amorphous SiO2 with 4.1 OH per nm², reaction C6H4N3* + H2 → benzotriazole + H* at a full inhibitor layer of benzotriazole (bound by benzotriazole + OH* → C6H4N3* + H2O; 2.1 per nm²), 1.45 nm² cell, gas at 10 Pa by transition-state theory on rev-vdW-DF2//r²SCAN+rVV10 (remark: r2SCAN+rVV10 missed its lab check on layers' densities and losses; one patch of a glass that a learned potential made; the slab has a lower form) => Arrhenius activation energy of the reaction from the adsorbed state (250 °C) 1.56 eV, log10 of the rate constant of the reaction from the adsorbed state in s⁻¹ (250 °C) -5.6, log10 of the reverse rate constant in s⁻¹ (250 °C) 0.3, Arrhenius activation energy of desorption of the gaseous product (250 °C) 0.65 eV, log10 of the rate constant of desorption of the gaseous product in s⁻¹ (250 °C) 11.0, log10 of the reaction probability per collision (250 °C) -17.9